the Ta-Co-Ru compound Ta2Co3Ru3 (space group Pmmm, No. 47) was studied in r²SCAN, where its magnetization M equals 0.00 Bohr magnetons per atom.
Cr3NiN (space group P21/m) was studied in r²SCAN, where its magnetization M equals 0.00 Bohr magnetons per atom.
Lu5Os2O12 (space group C2/m) was studied in r²SCAN, where its magnetization M equals 0.00 Bohr magnetons per atom.
Within r²SCAN+U, Sr2YFeO5 (space group Cmc21) is found to have a magnetization M of 0.00 Bohr magnetons per atom.
copper iron gallium oxide (Cu2FeGaO4) (space group P-3m1, No. 164) was studied in r²SCAN+U, where its magnetization M equals 0.00 Bohr magnetons per atom.
Within r²SCAN+U, NaAgPuBr5 (space group C2/c) is found to have a magnetization M of 0.62 Bohr magnetons per atom.
the Fe-Ni-Pt compound Fe4Ni3Pt (space group Pmma, No. 51) was studied in r²SCAN, where its magnetization M equals 1.76 Bohr magnetons per atom.
Within r²SCAN+rVV10, Li8NpTe6 (space group R-3) is found to have a magnetization M of 0.00 Bohr magnetons per atom.
La3Pa2UN6 (space group C2/m) was studied in r²SCAN, where its magnetization M equals 0.00 Bohr magnetons per atom.
scandium nitride (Sc3N2) (space group R-3m, No. 166) was studied in r²SCAN, where its magnetization M equals 0.00 Bohr magnetons per atom.
Within r²SCAN, the Ti-Ag compound TiAg4 (space group I4/m, No. 87) is found to have a magnetization M of 0.00 Bohr magnetons per atom.
Within r²SCAN+U+rVV10, rubidium titanium iodide (RbTiI3) (space group P1, No. 1) is found to have a magnetization M of 0.00 Bohr magnetons per atom.
MoMn5Co6 (space group Immm) was studied in r²SCAN, where its magnetization M equals 1.94 Bohr magnetons per atom.
the Ni-Pd-Pt compound NiPd2Pt6 (space group C2/m, No. 12) was studied in r²SCAN, where its magnetization M equals 0.36 Bohr magnetons per atom.
potassium protactinium telluride (K2PaTe3) (space group C2/m, No. 12) was studied in r²SCAN+rVV10, where its magnetization M equals 0.00 Bohr magnetons per atom.
Within r²SCAN, strontium palladium aluminum oxide (Sr2PdAlO6) (space group R-3m, No. 166) is found to have a magnetization M of 0.10 Bohr magnetons per atom.